r2SCAN+rVV10 gives SnPtF6 (space group No. 12) a number of electrons in occupied 5d states per Pt atom of 8.3, a normalized first moment of the occupied Pt 5d projected density of states about the VBM of -1.03 eV, a number of electrons in occupied 5s states per Sn atom of 0.5, a normalized first moment of the occupied Sn 5s projected density of states about the VBM of -8.36 eV, a number of electrons in occupied 5p states per Sn atom of 0.7 and a normalized first moment of the occupied Sn 5p projected density of states about the VBM of -6.04 eV.
r2SCAN meta-GGA gives PuRu3B2 (space group P6/mmm) a number of electrons in occupied 6d states per Pu atom of 2.3, an EF-referenced center of mass of the occupied Pu 6d partial DOS of -2.77 eV, a number of electrons in occupied 5f states per Pu atom of 5.3, an EF-referenced center of mass of the occupied Pu 5f partial DOS of -1.01 eV, a number of electrons in occupied 4d states per Ru atom of 7.1 and an EF-referenced center of mass of the occupied Ru 4d partial DOS of -2.68 eV.
r2SCAN meta-GGA gives Fe5ZrSi3 (space group No. 123) a number of electrons in occupied 4d states per Zr atom of 3.3, an EF-referenced center of mass of the occupied Zr 4d partial DOS of -2.57 eV, a number of electrons in occupied 3d states per Fe atom of 6.8, an EF-referenced center of mass of the occupied Fe 3d partial DOS of -2.87 eV, a number of electrons in occupied 3p states per Si atom of 3.2 and an EF-referenced center of mass of the occupied Si 3p partial DOS of -4.31 eV.
r2SCAN meta-GGA gives Ca7IrN6 (space group Ibam) a number of electrons in occupied 5d states per Ir atom of 6.9, a normalized first moment of the occupied Ir 5d projected density of states about the VBM of -4.13 eV, a number of electrons in occupied 2p states per N atom of 4.6 and a normalized first moment of the occupied N 2p projected density of states about the VBM of -2.41 eV.
r2SCAN meta-GGA gives Au4Pd3Mn2 (space group No. 12) a number of electrons in occupied 3d states per Mn atom of 5.4, an EF-referenced center of mass of the occupied Mn 3d partial DOS of -3.34 eV, a number of electrons in occupied 4d states per Pd atom of 9.5, an EF-referenced center of mass of the occupied Pd 4d partial DOS of -2.56 eV, a number of electrons in occupied 5d states per Au atom of 9.7 and an EF-referenced center of mass of the occupied Au 5d partial DOS of -4.61 eV.
r2SCAN meta-GGA predicts that TlLa2IO8 (space group C2/m) has a number of electrons in occupied 4f states per La atom of 0.2, a normalized first moment of the occupied La 4f projected density of states about the VBM of -1.82 eV, a number of electrons in occupied 5p states per I atom of 1.4, a normalized first moment of the occupied I 5p projected density of states about the VBM of -5.95 eV, a number of electrons in occupied 2p states per O atom of 4.8 and a normalized first moment of the occupied O 2p projected density of states about the VBM of -2.15 eV.
r2SCAN meta-GGA gives Pd4La2GeAs3 (space group No. 115) a number of electrons in occupied 5d states per La atom of 2.1, an EF-referenced center of mass of the occupied La 5d partial DOS of -2.67 eV, a number of electrons in occupied 4f states per La atom of 0.2, an EF-referenced center of mass of the occupied La 4f partial DOS of -1.89 eV, a number of electrons in occupied 4d states per Pd atom of 9.2 and an EF-referenced center of mass of the occupied Pd 4d partial DOS of -3.53 eV.
r2SCAN meta-GGA predicts that InRh2La (space group No. 123) has a number of electrons in occupied 5s states per In atom of 1.1, an EF-referenced center of mass of the occupied In 5s partial DOS of -6.48 eV, a number of electrons in occupied 5p states per In atom of 2.0 and an EF-referenced center of mass of the occupied In 5p partial DOS of -3.13 eV.
r2SCAN meta-GGA predicts that In5ZnMg8 (space group No. 82) has a number of electrons in occupied 3d states per Zn atom of 10, an EF-referenced center of mass of the occupied Zn 3d partial DOS of -7.71 eV, a number of electrons in occupied 5s states per In atom of 1.6, an EF-referenced center of mass of the occupied In 5s partial DOS of -5.33 eV, a number of electrons in occupied 5p states per In atom of 2.9 and an EF-referenced center of mass of the occupied In 5p partial DOS of -2.59 eV.
r2SCAN+U predicts that Cr2NbV3P6O24 (space group No. 1) has a number of electrons in occupied 3d states per Cr atom of 4.3, a normalized first moment of the occupied Cr 3d projected density of states about the VBM of -1.89 eV, a number of electrons in occupied 4d states per Nb atom of 2.5, a normalized first moment of the occupied Nb 4d projected density of states about the VBM of -7.16 eV, a number of electrons in occupied 3d states per V atom of 3.0 and a normalized first moment of the occupied V 3d projected density of states about the VBM of -2.89 eV.
r2SCAN meta-GGA gives PdGe2 (space group No. 64) a number of electrons in occupied 4d states per Pd atom of 9.2, an EF-referenced center of mass of the occupied Pd 4d partial DOS of -4.15 eV, a number of electrons in occupied 4s states per Ge atom of 1.5, an EF-referenced center of mass of the occupied Ge 4s partial DOS of -8.39 eV, a number of electrons in occupied 4p states per Ge atom of 2.5 and an EF-referenced center of mass of the occupied Ge 4p partial DOS of -3.93 eV.
r2SCAN+rVV10 gives (NH4)2HPO3·H2O (space group No. 14) a number of electrons in occupied 2p states per O atom of 5.0 and a normalized first moment of the occupied O 2p projected density of states about the VBM of -2.17 eV.
r2SCAN meta-GGA predicts that Pt7V (space group No. 139) has a number of electrons in occupied 3d states per V atom of 3.7, an EF-referenced center of mass of the occupied V 3d partial DOS of -2.39 eV, a number of electrons in occupied 5d states per Pt atom of 8.9 and an EF-referenced center of mass of the occupied Pt 5d partial DOS of -3.66 eV.
r2SCAN meta-GGA gives MnVAs2 (space group No. 58) a number of electrons in occupied 3d states per V atom of 3.9, an EF-referenced center of mass of the occupied V 3d partial DOS of -1.91 eV, a number of electrons in occupied 3d states per Mn atom of 5.5, an EF-referenced center of mass of the occupied Mn 3d partial DOS of -3.37 eV, a number of electrons in occupied 4s states per As atom of 1.7 and an EF-referenced center of mass of the occupied As 4s partial DOS of -11.46 eV.
r2SCAN+rVV10 gives C3H6N2O4 (space group P21/c) a number of electrons in occupied 2p states per C atom of 2.6, a normalized first moment of the occupied C 2p projected density of states about the VBM of -3.90 eV, a number of electrons in occupied 1s states per H atom of 0.7, a normalized first moment of the occupied H 1s projected density of states about the VBM of -4.52 eV, a number of electrons in occupied 2p states per O atom of 4.4 and a normalized first moment of the occupied O 2p projected density of states about the VBM of -2.77 eV.
r2SCAN meta-GGA predicts that Zr4PN2S (space group No. 187) has a number of electrons in occupied 3p states per S atom of 4.6 and an EF-referenced center of mass of the occupied S 3p partial DOS of -5.65 eV.